Simulation summary

Crystal	Space group	Case	Method	Remark	Result	measured
In$_{6}$WO$_{12}$	R$\bar{3}$, no. 148	-	Boltzmann equation in r2SCAN	-	share of the lattice thermal conductivity that is tunnelling between modes at 300 K by the Boltzmann equation in r2SCAN 19.11 %; ratio of the lattice thermal conductivity in r2SCAN at 300 K in the best direction to that in the worst 1.26; lattice thermal conductivity in r2SCAN at 300 K in the worst direction 3.23 W/(m K); mean width of the phonons, as a share of their frequency, in r2SCAN at 300 K 3.9 %; mean lattice thermal conductivity at 300 K by the Boltzmann equation in r2SCAN 3.50 W/(m K)	-
Zn$_{3}$WN$_{4}$	Pmn2$_{1}$, no. 31	-	Boltzmann equation in r2SCAN	-	share of the lattice thermal conductivity that is tunnelling between modes at 300 K by the Boltzmann equation in r2SCAN 0.00 %; ratio of the best direction's lattice thermal conductivity to the worst's at 300 K by the Boltzmann equation in r2SCAN 1.25; lattice thermal conductivity in its worst direction at 300 K by the Boltzmann equation in r2SCAN 33.03 W/(m K); mean width of the phonons, as a share of their frequency, at 300 K by the Boltzmann equation in r2SCAN 0.60 %; mean lattice thermal conductivity at 300 K by the Boltzmann equation in r2SCAN 37.03 W/(m K); mean lattice thermal conductivity in r2SCAN at 300 K in grains of 20 nm 6.4 W/(m K)	-
Ag$_{2}$In$_{2}$Te$_{3}$S	C2, no. 5	temperature: 600, bands: hse06, carriers: electrons, doping: 19	strained cells' stresses (r2SCAN+rVV10)	-	longitudinal modulus, as AMSET was given it 63 GPa	-
PbPr₂Se₄(110) surface	I4̄2d, no. 122	-	r2SCAN meta-GGA	-	surface energy 0.54 J/m²	-
PbGd$_{2}$Se$_{4}$	P2/m, no. 10	-	HSE06 hybrid DFT	-	free path beyond which half of the heat is carried at 300 K by the Boltzmann equation in HSE06 9.4 nm; share of the heat-carrying phonons' scattering that is by four-phonon collisions at 300 K by the Boltzmann equation in HSE06 16.4 %	-
GaN	-	temperature: 300	Boltzmann equation in the hybrid HSE06	-	mean lattice thermal conductivity at 300 K by the Boltzmann equation in HSE06 235.04 W/(m K); lattice thermal conductivity in its worst direction at 300 K by the Boltzmann equation in HSE06 231.75 W/(m K); ratio of the best direction's lattice thermal conductivity to the worst's at 300 K by the Boltzmann equation in HSE06 1.02; mean width of the phonons, as a share of their frequency, at 300 K by the Boltzmann equation in HSE06 0.18 %; share of the lattice thermal conductivity that is tunnelling between modes at 300 K by the Boltzmann equation in HSE06 0.02 %	thermal conductivity = 210 W/(m K) (hexagonal)
Sc$_{3}$SeS$_{2}$	Immm, no. 71	-	GGA-PBEsol	-	net magnetic moment 0.00 μB per atom	-
CaBi$_{2}$Se$_{4}$	R$\bar{3}$m, no. 166	-	AMSET without the carriers' screening of phonons (r2SCAN's bands fitted to HSE06's, with spin-orbit coupling)	-	share of polar phonons in the pure crystal's scattering of electrons at 900 K 96 %; ratio of the best axis's peak power factor with electrons at 900 K by AMSET to the worst axis's at that doping 34.8; peak power factor with electrons at 900 K by AMSET along the best axis 3.8 μW/(cm K²); conductivity with 10¹⁹ electrons per cm³ at 900 K by AMSET 28 S/cm; mobility with 10¹⁹ electrons per cm³ at 900 K by AMSET 17 cm²/(V s)	-
ZnPdF6	R-3	-	r2SCAN, harmonic	-	root-mean-square displacement of F along one axis at 298 K by r2SCAN 0.113 Å	-
V$_{4}$MoMn	P4/mmm, no. 123	(101) face	r2SCAN meta-GGA	-	surface energy 2.69 J/m²	-
BaGdCo$_{2}$O$_{5}$	P4/mmm, no. 123	-	r2SCAN meta-GGA	-	density 7.17 g/cm³; energy above competing phases 23 meV/atom; cohesive energy 5.62 eV/atom; states at Fermi level 0.30 per eV per atom	-
Sc$_{6}$Mg$_{3}$O	R$\bar{3}$m, no. 166	-	r2SCAN meta-GGA	-	formation energy -0.60 eV per atom	-
Ba2Au3Zn	Imm2	-	r2SCAN+rVV10	-	bulk modulus 50 GPa	-
Hf$_{4}$N$_{3}$	R$\bar{3}$m, no. 166	(10$\bar{1}$4) face	GGA-PBEsol	-	work function 3.17 eV	-
Te$_{2}$Se$_{3}$Br	P$\bar{1}$, no. 2	-	r2SCAN+rVV10	-	shear modulus 10 GPa; Young's modulus 25 GPa	-
garnet-type Sr$_{3}$Y$_{2}$Ge$_{3}$O$_{12}$	-	(110) face	r2SCAN meta-GGA	-	ionization potential 4.84 eV	-
IrSbS	Pca2$_{1}$, no. 29	-	r2SCAN+rVV10	-	formation energy -0.60 eV per atom	-
SmI3·9H2O	Pmmn	-	HSE06+D3	4f levels left out	calculated least direct gap 5.41 eV	-
MgAs$_{2}$O$_{4}$	P4$_{2}$/mbc, no. 135	-	r2SCAN with the gap of HSE06, with independent particles	-	film's extinction coefficient k at 248 nm 0.28; film's refractive index n at 248 nm 2.40	-
CuGa$_{5}$O$_{8}$	F$\bar{4}$3m, no. 216	-	Boltzmann equation in r2SCAN+U	without scattering by electrons	ratio of the best direction's lattice thermal conductivity to the worst's at 300 K by the Boltzmann equation in r2SCAN+U 1.00; lattice thermal conductivity in its worst direction at 300 K by the Boltzmann equation in r2SCAN+U 6.15 W/(m K); mean lattice thermal conductivity in r2SCAN+U at 300 K 6.15 W/(m K)	-
Ca$_{4}$YO(BO$_{3}$)$_{3}$	Cm, no. 8	-	HSE06 hybrid DFT	-	lattice thermal conductivity along a at 300 K by the Boltzmann equation in HSE06 1.66 W/(m K); lattice thermal conductivity along b at 300 K by the Boltzmann equation in HSE06 1.61 W/(m K); lattice thermal conductivity along c at 300 K by the Boltzmann equation in HSE06 2.13 W/(m K); free path beyond which half of the heat is carried at 300 K by the Boltzmann equation in HSE06 4.3 nm; mean lattice thermal conductivity with one isotope of each element at 300 K by the Boltzmann equation in HSE06 1.84 W/(m K); share of the heat-carrying phonons' scattering that is by four-phonon collisions at 300 K by the Boltzmann equation in HSE06 28.1 %	thermal conductivity = 3.01 W/(m K) (single crystal, along Z, 293 K, along dielectric axis Z)
NpRh$_{8}$	I4/mmm, no. 139	-	r2SCAN, with independent particles	-	film's extinction coefficient k at 193 nm 2.28; film's refractive index n at 193 nm 0.97; thickness for an optical density of 3 at 193 nm 49 nm	-
Ir6Al2B	Fm-3m	(311) surface	r2SCAN meta-GGA	-	surface energy 2.36 J/m²	-
Zn2SiS4	I-4	-	HSE06 hybrid DFT	-	formation energy -0.84 eV per atom	-